Task: estimate the PET-MAD-S 1.6 (machine-learned potential) result for Sn2GeSi2 [R-3m] (+1.6% biaxial strain in the (0001) plane) (remark: without LO-TO splitting).
Answer: highest-frequency Γ mode without LO–TO splitting 397 cm⁻¹

Task: estimate the MEAM (force field) result for B2 CoFe (remark: without LO-TO splitting).
Answer: highest-frequency Γ mode without LO–TO splitting 287 cm⁻¹

Task: estimate the PBEsol result for Na<sub>2</sub>NiO<sub>2</sub> [P-3m1] (remark: without LO-TO splitting).
Answer: highest-frequency Γ mode without LO–TO splitting 440 cm⁻¹

Q: What does PBEsol give for Cu<sub>2</sub>In<sub>3</sub> [P-3m1] (fixed Ni<sub>2</sub>In<sub>3</sub> cell) (remark: without LO-TO splitting)?
A: The highest-frequency Γ mode without LO–TO splitting is 213 cm⁻¹.

Q: What does HISS give for Ge<sub>3</sub>Si<sub>2</sub>C [P3m1] (remark: without LO-TO splitting)?
A: The highest-frequency Γ mode without LO–TO splitting is 791 cm⁻¹.

Q: What does r²SCAN give for magnesium ditantalate [P4<sub>2</sub>/mnm] (uniaxial [110] strain of +0.8%) (remark: without LO-TO splitting)?
A: The highest-frequency Γ mode without LO–TO splitting is 885 cm⁻¹.

Task: estimate the PET-OMat-S (machine-learned potential) result for In<sub>5</sub>SnSb<sub>3</sub>Te [P1] (uniaxial [010] strain of -2.4%) (remark: without LO-TO splitting).
Answer: highest-frequency Γ mode without LO–TO splitting 177 cm⁻¹

Q: What does PBEsol give for GaAl4N5 [I4/m] (remark: without LO-TO splitting)?
A: The highest-frequency Γ mode without LO–TO splitting is 686 cm⁻¹.

Q: What does PBEsol give for Mo<sub>2</sub>GaC [P-6m2] (remark: without LO-TO splitting)?
A: The highest-frequency Γ mode without LO–TO splitting is 671 cm⁻¹.

Q: What does PET-OMAD-S (machine-learned potential) give for LuSc2Ga2N5 [R-3m] (remark: without LO-TO splitting)?
A: The highest-frequency Γ mode without LO–TO splitting is 666 cm⁻¹.

Q: What does PBEsol give for AgBaAs [P-6m2] (remark: without LO-TO splitting)?
A: The highest-frequency Γ mode without LO–TO splitting is 173 cm⁻¹.

Task: estimate the r2SCAN+D3(BJ) result for Rb2SrSnS4 [I-42m] (remark: without LO-TO splitting).
Answer: highest-frequency Γ mode without LO–TO splitting 331 cm⁻¹

Task: estimate the HSE12 result for α-diplatinum silicide (under biaxial strain of +2.4% in the (100) plane, other dimensions fixed) (remark: without LO-TO splitting).
Answer: highest-frequency Γ mode without LO–TO splitting 296 cm⁻¹

Task: estimate the PBEsol result for Ga<sub>5</sub>N<sub>2</sub>As<sub>3</sub> [R3m] (at p = 6 GPa) (remark: without LO-TO splitting).
Answer: highest-frequency Γ mode without LO–TO splitting 628 cm⁻¹

Task: estimate the PET-OMat-S (machine-learned potential) result for ScGa2Al2N5 [R3m] (+0.5% biaxial strain in the (0001) plane) (remark: without LO-TO splitting).
Answer: highest-frequency Γ mode without LO–TO splitting 754 cm⁻¹

Q: What does PBEsol give for Ba<sub>2</sub>CuO<sub>3</sub> [Immm] (uniaxial [001] strain of -0.5%) (remark: without LO-TO splitting)?
A: The highest-frequency Γ mode without LO–TO splitting is 480 cm⁻¹.

Q: What does MACE-MPA-0+D3(BJ) (machine-learned potential) give for kesterite CZGS [I-4] (under biaxial strain of +3% in the (110) plane, other dimensions fixed) (remark: without LO-TO splitting)?
A: The highest-frequency Γ mode without LO–TO splitting is 330 cm⁻¹.

Q: What does PBEsol give for RbBa<sub>2</sub>TaO<sub>5</sub> [Immm] (remark: without LO-TO splitting)?
A: The highest-frequency Γ mode without LO–TO splitting is 671 cm⁻¹.

Q: What does r²SCAN give for In<sub>2</sub>GeBr<sub>2</sub>I<sub>2</sub> [C2/m] (remark: doubtful: it relaxed to a cell whose proportions differ from the given one's by over 8%; without LO-TO splitting)?
A: The highest-frequency Γ mode without LO–TO splitting is 136 cm⁻¹.

Q: What does PET-MAD-S 1.6 (machine-learned potential) give for Zr<sub>2</sub>AgIn [Pmm2] (remark: without LO-TO splitting)?
A: The highest-frequency Γ mode without LO–TO splitting is 202 cm⁻¹.

Q: What does rVV10 give for Al<sub>4</sub>TeSe<sub>2</sub>S [Pm] (remark: without LO-TO splitting)?
A: The highest-frequency Γ mode without LO–TO splitting is 441 cm⁻¹.

Task: estimate the PBEsol result for BaSr<sub>3</sub>Zn<sub>2</sub> [P4mm] (uniaxial [001] strain of +2%) (remark: without LO-TO splitting).
Answer: highest-frequency Γ mode without LO–TO splitting 114 cm⁻¹

Task: estimate the PBEsol result for Rb<sub>2</sub>AgAlBr<sub>6</sub> [Fm-3m] (remark: without LO-TO splitting).
Answer: highest-frequency Γ mode without LO–TO splitting 272 cm⁻¹

Q: What does PBEsol give for CuNi<sub>2</sub>Co<sub>3</sub> [P4/mmm] (remark: without LO-TO splitting)?
A: The highest-frequency Γ mode without LO–TO splitting is 282 cm⁻¹.

Task: estimate the WC result for TlGaF<sub>6</sub> [R-3] (remark: without LO-TO splitting).
Answer: highest-frequency Γ mode without LO–TO splitting 565 cm⁻¹

Task: estimate the MACE-MPA-0 (machine-learned potential) result for Hf<sub>2</sub>PtPd [Cmmm] (remark: without LO-TO splitting).
Answer: highest-frequency Γ mode without LO–TO splitting 130 cm⁻¹

Task: estimate the HSE06 result for V<sub>4</sub>TiC<sub>4</sub> [I4/m] (remark: without LO-TO splitting).
Answer: highest-frequency Γ mode without LO–TO splitting 781 cm⁻¹

Task: estimate the PBEsol result for CaMgAl [P-62m] (remark: without LO-TO splitting).
Answer: highest-frequency Γ mode without LO–TO splitting 270 cm⁻¹

Q: What does r²SCAN give for dimanganese boride [I4/mcm] (under biaxial strain of +2% in the (100) plane, other dimensions fixed) (remark: without LO-TO splitting)?
A: The highest-frequency Γ mode without LO–TO splitting is 602 cm⁻¹.

Task: estimate the PET-OMat-S (machine-learned potential) result for ZrNb<sub>2</sub>Pt [P4<sub>2</sub>/mmc] (remark: without LO-TO splitting).
Answer: highest-frequency Γ mode without LO–TO splitting 267 cm⁻¹

Task: estimate the r²SCAN result for BaAu<sub>2</sub>O<sub>2</sub> [I4<sub>1</sub>/amd] (remark: without LO-TO splitting).
Answer: highest-frequency Γ mode without LO–TO splitting 538 cm⁻¹

Q: What does MACE-MPA-0 (machine-learned potential) give for orthorhombic tricopper germanide (remark: without LO-TO splitting)?
A: The highest-frequency Γ mode without LO–TO splitting is 211 cm⁻¹.